[TASK] tetragonal Ti6Sn7O26 [P-42_1m]: calculated energy difference ΔE_g between the smallest direct and fundamental band gaps in TASK = 0.00 eV
[r2SCAN meta-GGA] monoclinic SnSb4As3 [Pm]: root mean square Fermi velocity = 7.81 10⁵ m/s
[r2SCAN+rVV10] tetragonal ordered MgTe0.8S0.2 [I-4m2]: volume per atom = 30.9 Å3/atom
[r2SCAN meta-GGA] monoclinic TiNb3S8 [P2/m]: spectral width of the hyperbolic region = 0.15 eV, C* value in CIELAB colour space = 21, lightness index L* = 70, redness (a*) = 1, colour coordinate b* = 21, minimum plasma energy over polarizations = 1.50 eV